| Crystal | Symmetry | Case | Functional | Remark | Lowest principal value of the saddle's elastic dipole less the ground state's orientation average (positive if it expands the crystal) [eV] | Middle principal value of the saddle's elastic dipole less the ground state's orientation average (positive if it expands the crystal) [eV] | Highest principal value of the saddle's elastic dipole less the ground state's orientation average (positive if it expands the crystal) [eV] |
|---|---|---|---|---|---|---|---|
| zinc-blende ZnS | F$\bar{4}$3m, cubic | nickel diffusing interstitially, path: the lowest for long-range travel, charge 0 | DFT-r2SCAN | not checked against measurements | -1.9 | -1.8 | 4.3 |
| zinc-blende AlAs | F-43m | N migration by the vacancy mechanism, path: the lowest for long-range travel, on As's site, paired with a vacancy of As, charge -1 | DFT-r2SCAN | not checked against measurements | -11.1 | -0.9 | 13.3 |
| zinc-blende gallium arsenide | F$\bar{4}$3m, cubic | V$_\text{As}$-mediated Te$_\text{As}$ diffusion, path: the lowest for long-range travel, charge -2 | DFT-r2SCAN | a rival form or path lies close; this method missed its lab check | -19.6 | 0.5 | 7.0 |
| rutile germanium dioxide | P4$_2$/mnm, tetragonal | iron diffusing interstitially, path: the lowest for long-range travel along one line, charge +2 | DFT-PBEsol | a change of spin could lower the barrier; the supercell may bias an open shell's anisotropy; not checked against measurements | 0.8 | 4.4 | 4.4 |
| cubic Sc2O3 | Ia-3 | Au migration by the interstitial mechanism, path: the lowest for long-range travel, charge +1 | DFT-r2SCAN | a rival form or path lies close; not checked against measurements | -2.6 | 8.6 | 17.6 |
| rutile SnO2 | P42/mnm | Be migration by the interstitial mechanism, path: the lowest for long-range travel along one line, charge +2 | DFT-r2SCAN | not checked against measurements | -2.7 | -0.1 | 2.9 |
| cubic boron arsenide | F$\bar{4}$3m, cubic | carbon diffusing interstitially, path: the lowest for long-range travel, charge 0 | DFT-PBEsol | a change of spin could lower the barrier; not checked against measurements | -6.8 | -4.6 | 13.6 |
| θ-alumina | C2/m, monoclinic | nitrogen diffusing interstitially, path: the lowest for long-range travel along one line, charge -3 | DFT-r2SCAN | a rival form or path lies close; not checked against measurements | -16.4 | -0.2 | 3.6 |